DFT results

formula	space group	case	theory	result
Li2BaTa2O7	I4/mmm	-1.5% uniaxial strain along [110]	vdW-DF-cx	electron effective mass 0.41 electron masses
Hf$_{2}$CoPt$_{3}$Si$_{4}$	P-4m2, #115	+4.5% isotropic strain within the (001) plane	DFT (LDA)	theoretical band gap 0.00 eV